Simulation summary

crystal & symmetry & case & functional & remark & result \\
\hline
P2O5-SiO2 glass with an atomic ratio Si:P of 8:1 (model composition Si$_{32}$P$_{4}$O$_{74}$) & - & reaction Si-O + CH3OH → Si-OCH3 + H-O of one molecule with one Si-O bond, at one 1.61 Å bond picked as typical, with the attacked Si bonded to 4 O, and the leaving O to 2 Si at an angle of 132° to the bond, with the molecule beside it, before it reacts & r2SCAN+rVV10 & the glass is a bond-switching model & q$_{Bader}$(attacked Si) 3.27 e; Bader charge on the leaving O atom -1.62 e; partial charge (Bader) on the molecule's O -1.18 e; Bader charge of the transferred hydrogen 0.62 e \\
Ti(CH3NCH2)(N(CH3)2)Cl2 adsorbed on Si-terminated C49-TiSi2(021) (axes a < c < b) & - & - & rev-vdW-DF2 & - & sum of net atomic Bader charges over the adsorbate -1.34 e; ΔΦ$_{ads}$ at an area of 1.36 nm² per adsorbate -0.52 eV; highest harmonic vibrational frequency of the adsorbate 3015 cm-1 \\
gaseous GeCl2I2 & - & name: dichlorodiiodogermane & binary-encounter-Bethe (BEB) theory on G0W0 levels//ωB97X-D3(BJ) & not checked against measurements & 12 eV total electron ionisation (EI) cross-section 1.16 Å²; 15 eV total electron ionisation (EI) cross-section 4.59 Å²; 20 eV total electron ionisation (EI) cross-section 9.88 Å²; 30 eV total electron ionisation (EI) cross-section 16.2 Å²; 50 eV total electron ionisation (EI) cross-section 20.2 Å²; 70 eV total electron ionisation (EI) cross-section 20.2 Å² \\
non-crystalline In-Ga oxide of metal composition In:Ga = 1:5 & - & Ga atom (bonded to 5 O; 3.99 Å from the defect) at interstitial H (charge +1; as a hydroxyl; nearest metals Ga at 2.3 Å, In at 2.4 Å, Ga at 2.5 Å, In at 2.7 Å and Ga at 2.8 Å) & LAK on r2SCAN geometries & such values missed their lab check; a learned potential made the glass & ⁷¹Ga NMR quadrupolar coupling parameter C_Q 29.1 MHz \\
gaseous Sc(NH2)(OEt)2 & - & name: amidodiethoxoscandium & ωB97M-V//ωB97X-D3(BJ) & - & N 2p character of the orbital vacated on vertical ionization 88 %; Sc 3d character of the orbital vacated on vertical ionization 9 %; rms radius of the orbital vacated by ionization without geometry relaxation 1.2 Å \\
gas-phase abstraction pathway from AlH(CH$_{3}$)$_{2}$ + Br to Al(CH$_{3}$)$_{2}$ + HBr & - & - & collision-limit rate theory on PBE0-D3(BJ)//ωB97X-D3(BJ) & no saddle was found, and the real rate may be far lower; the pair may be trapped as a complex & log10 rate constant (upper bound, cm3 molecule-1 s-1, 100 °C, high-P limit) -9.4; log10 rate constant (upper bound, cm3 molecule-1 s-1, 200 °C, high-P limit) -9.4; log10 rate constant (upper bound, cm3 molecule-1 s-1, 300 °C, high-P limit) -9.3; log10 rate constant (upper bound, cm3 molecule-1 s-1, 400 °C, high-P limit) -9.3 \\
cubic In$_{2}$O$_{3}$ & - & (Zn$_{\mathrm{In}}$–Ga$_{\mathrm{In}}$) defect complex, charge 0, spin 1/2, on the In site with 6 O at a mean 2.18 Å and the In site with 6 O at a mean 2.19 Å, about C1 symmetry, nucleus: Ga with 6 O at 1.97 to 2.12 Å, part of the defect, 2.12 Å from the atom with the most spin & r2SCAN on HSE06 geometries & a lower, rearranged state exists; the isotropic part lacks core polarization; in a test radical the isotropic part was over 25% off the all-electron value & ⁶⁹Ga isotropic hyperfine coupling -43.9 MHz; ⁶⁹Ga anisotropic hyperfine parameter b (A∥ = a + 2b) 0.78 MHz \\
Ti2N & P42/mnm & I trapped at a vacancy of N & r2SCAN & not checked against measurements; the lowest interstitial has a host atom off its site, which may take a high barrier to reach; in the undisturbed crystal it would dissolve less, bind to vacancies more strongly and perhaps move faster; the small cell strains the interstitial, raising its energy & log₁₀ c$_{v}$ for 50% I trapping at 100 °C (c$_{v}$ in vacancies per host atom) -16.7; log₁₀ c$_{v}$ for 50% I trapping at 400 °C (c$_{v}$ in vacancies per host atom) -9.5; log₁₀ c$_{v}$ for 50% I trapping at 800 °C (c$_{v}$ in vacancies per host atom) -6.1 \\
O_i near the a-Al$_{2}$O$_{3}$/a-InGa$_{3}$Zn$_{2}$O$_{8}$ interface & - & 0.2 Å into the amorphous InGa3Zn2O8 from interface 1, bonded to 1 O at charge +2, bonded to 2 Ga + 2 Zn at charge -2 & HISS & one site in one model; a metastable level in HSE06; the glass itself may hold the carrier; the defect moves or rebonds away from this site; its depth differs with its charge; the same calculation in HSE06 missed its lab check & (0/-1) charge transition level above the VBM of amorphous InGa$_{3}$Zn$_{2}$O$_{8}$ 2.84 eV \\
monoclinic Ga$_{2}$O$_{3}$ & - & point defect W$_{\mathrm{Ga}}$, charge +1, spin 1, on the Ga site with 6 O at a mean 2.00 Å, about C1 symmetry, nucleus: W with 6 O at 1.95 to 2.11 Å, part of the defect and with the most spin & PBEsol on HSE06 geometries & - & net spin within the atom's Voronoi cell 1.403 electrons \\
dissociation of adsorbed HCHO to adsorbed HCO and H on Mo(110) with 2.3 preadsorbed acetylacetonate ligands per nm² & - & 1.75 nm² cell, acac: acetylacetonate & rev-vdW-DF2 & not checked against measurements; the layer rearranges into a higher form than its reference, and a lower one may exist; the layer has a lower arrangement that the search missed & Δ$_{r}$E for separately adsorbed species -0.42 eV \\
gas-phase MoBr$_{4}$ + SiCl$_{3}$ → MoBr$_{3}$ + SiBrCl$_{3}$ abstraction transition state & - & quartet path & ωB97X-D3(BJ) & - & imaginary frequency magnitude 111 cm-1; Mo–Si bond length (additional bond between the reactants) 2.89 Å; order of the additional molybdenum-silicon bond between the two reacting species from Mayer analysis 0.34; Σq_Hirshfeld (atoms of reactant 1) -0.04 e; excess of spin-up over spin-down electrons on the first reactant's atoms 2.78 \\
amorphous 1:3:6 indium-gallium-zinc oxide & - & O atom (bonded to 2 Ga and 1 Zn at 1.82 to 1.98 Å), defect-free, quenched sample 7 & LAK on r2SCAN geometries & such values missed their lab check; a learned potential made the glass & ¹⁷O quadrupolar coupling constant C_Q 5.08 MHz \\
NiAl & Pm$\bar{3}$m, #221 & point defect Sb$_{\mathrm{Ni}}$ & optB86b-vdW on r2SCAN geometries & not checked against measurements; may not be converged with the cell's size & Sb impurity formation energy, referenced to bulk Sb and bulk Ni 4.04 eV \\
Ni(Me-amd)2 adsorbed on Ni/Si-terminated NiSi(010) (axes b < a < c) & - & Me-amd: N,N'-dimethylacetamidinate & detailed balance with unit sticking on r2SCAN+rVV10//rev-vdW-DF2 & the same calculation in rev-vdW-DF2 missed its lab check on binding energies; the surface itself rearranges; some starts fell apart, so it may be short-lived & lg(k$_{des}$/s⁻¹) at T = 200 °C -35.8; lg(k$_{des}$/s⁻¹) at T = 300 °C -25.8; lg(k$_{des}$/s⁻¹) at T = 400 °C -18.8 \\
shorted thin-film capacitor of wurtzite-structured Ga$_{0.67}$Sc$_{0.33}$N(0001) with Ta-terminated TaC(111) as top and bottom electrodes & - & 8 cation planes thick, ordered alloy with zigzag chains of the rarer cation, rock-salt TaC strained to fit the film, abrupt single-domain model, at the interface that the polarization points toward & r2SCAN+rVV10 & not checked against measurements & film–electrode spacing, measured from the outermost cations to the first electrode plane 2.20 Å; interface-plane rumpling on the electrode side 0.08 Å; Q$_{Bader}$/A of the electrode's nearer half 2.85 e/nm²; average atoms-in-molecules (AIM) charge q(N) of the film's outermost nitrogen -1.69 e; largest outward offset of the film's N from its terminal cation layer -0.45 Å \\